Simulation summary

| compound | case | theory | remark | Ru 3d5/2 core-level binding energy (CLBE, Fermi-level reference, aligned to one measured peak) [eV] | ruthenium 3d5/2 core-electron binding energy shift (ΔCEBE) from the same level in the substrate [eV] | initial-state component of the Ru 3d5/2 binding energy shift with respect to the substrate line [eV] | core-hole screening contribution to the Ru 3d5/2 BE shift relative to the substrate signal [eV] |
|---|---|---|---|---|---|---|---|
| bare Ru(0001) surface | surface Ru atom (bonded to H and 9 Ru, and to Si of the adsorbate; 0.1 Å above the adsorbate-free surface's top heavy atom; one of 3 alike) beside reacted SiH3(NiPr2) (split into C6H14NSi (on Ru) and 3 × H (on Ru)), adsorbed at a surface density of 0.99 × 10¹⁴ per cm² | r²SCAN ΔSCF on r²SCAN+rVV10 geometries | its lab check passed, but had no case like this; other products may be lower | 279.63 | -0.37 | -0.39 | 0.02 |